r2SCAN gives KMg2AlF8 in C2/m, no. 12 a mean electron effective mass of 0.59 m_e.

r2SCAN+U gives NaLiUBr6 in P-31c, no. 163 a mean electron effective mass of 31.00 m_e.

r2SCAN gives CeAcBeN3 in P2_1/m, no. 11 a mean electron effective mass of 0.94 m_e.

r2SCAN+rVV10 predicts that Rb2NaRhCl6 in P-3m1 has a mean electron effective mass of 1.60 m_e.

r2SCAN+rVV10 gives Rb3Ca2Br6F in I4/mmm, no. 139 a mean electron effective mass of 0.40 m_e.

r2SCAN predicts that RbAgCO3 in Ibca, no. 73 has a mean electron effective mass of 2.00 m_e.

r2SCAN+rVV10 gives H2SeO3 in P212121 a mean electron effective mass of 1.50 m_e.

r2SCAN+rVV10 gives C18H20 in P2_1/c, no. 14 a mean electron effective mass of 3.40 m_e.

r2SCAN predicts that Bi2InRhO6 in P2_1/c, no. 14 has a mean electron effective mass of 0.83 m_e.

r2SCAN+rVV10 predicts that C10H12CdN4O4 in P-1, no. 2 has a mean electron effective mass of 4.20 m_e.

r2SCAN gives AmVO4 in Fddd, no. 70 a mean electron effective mass of 27.00 m_e.

r2SCAN gives hafnium(IV) fluoride in I4_1/amd, no. 141 a mean electron effective mass of 10.00 m_e.

r2SCAN+rVV10 predicts that Sn2SiSe4 in P21/m has a mean electron effective mass of 0.32 m_e.

r2SCAN+U+rVV10 predicts that HgMn4Br8 in R-3m, no. 166 has a mean electron effective mass of 1.70 m_e.

r2SCAN+U gives PbCdNiO4 in Imma a mean electron effective mass of 0.25 m_e.

r2SCAN+rVV10 predicts that K2SnGeBr6 in R3, no. 146 has a mean electron effective mass of 0.58 m_e.

r2SCAN+U predicts that Cs2NaUCl6 in Fm-3m, no. 225 has a mean electron effective mass of 3.10 m_e.

r2SCAN predicts that Ac(SO4)F in C2/m, no. 12 has a mean electron effective mass of 0.52 m_e.

r2SCAN+U gives Na4MgNi4O10 in P1, no. 1 a mean electron effective mass of 2.00 m_e.

r2SCAN+rVV10 predicts that RbTaSiS5 in P-1, no. 2 has a mean electron effective mass of 0.43 m_e.

r2SCAN+U predicts that Ca3Mn2O7 in Cmcm has a mean electron effective mass of 0.56 m_e.

r2SCAN+rVV10 predicts that KTcCl3 in C2/c, no. 15 has a mean electron effective mass of 18.00 m_e.

r2SCAN+U gives TiV2O6 in C2/m, no. 12 a mean electron effective mass of 4.50 m_e.

r2SCAN+rVV10 gives BaPdCl4 in Pbcn, no. 60 a mean electron effective mass of 1.40 m_e.

r2SCAN+rVV10 predicts that KTl2AuO2 in Pnnm, no. 58 has a mean electron effective mass of 0.58 m_e.

r2SCAN+rVV10 gives TlSrTaS4 in P21/m a mean electron effective mass of 1.10 m_e.

r2SCAN+rVV10 predicts that CsKHgS2 in Cmme, no. 67 has a mean electron effective mass of 0.45 m_e.

r2SCAN+rVV10 predicts that C15H11Br2N3Zn in C2/c, no. 15 has a mean electron effective mass of 5.60 m_e.

r2SCAN+rVV10 predicts that TlPbBr2Cl in Cmcm has a mean electron effective mass of 0.46 m_e.

r2SCAN predicts that KInS2 in R-3m, no. 166 has a mean electron effective mass of 0.29 m_e.

r2SCAN+U predicts that AgCoF3 in C2/m, no. 12 has a mean electron effective mass of 0.59 m_e.

r2SCAN gives Cu3VSe2S2 in Cmm2, no. 35 a mean electron effective mass of 2.10 m_e.